DFT results

DFT (PBEsol) gives ScGaCO [R-3m] a volume of 11.8 Å³/atom.
HSE06+D3(BJ) predicts that AlGaSe2 [Cm] (remark: without LO-TO splitting) has a highest zone-center phonon of 427 cm-1.
DFT (r2SCAN) gives NbIrGe [P-6m2] a resistivity from phonons at 300 K (in the basal plane) of 21.51 μΩ cm, a resistivity from phonons at 300 K (along c) of 32.89 μΩ cm, an electron-phonon coupling constant λ of 0.279 and an electrons' mean free path at 300 K of 10.51 nm.
DFT (r2SCAN) predicts that BaIr2As2 [I4/mmm] has a formation energy of -0.76 eV/atom.
r2SCAN+D3(BJ) predicts that HfTi2SSe5 [P3m1] (using the HfSn2SSe5 cell parameters) has a calculated band gap of 0.32 eV.
LDA+U gives BaCdCu2O4 [Cmmm] (remark: doubtful: it includes the strain energy of another functional's geometry) an energy of mixing from BaCu3O4 and BaCd3O4 in the Cmmm structure of 61.16 meV/atom.
DFT (PBEsol) predicts that Ti2MoPd [P4/mmm] has a calculated band gap of 0.00 eV.
TPSSh gives GaAlB2Sb4 [Cm] a calculated smallest direct gap of 0.710 eV.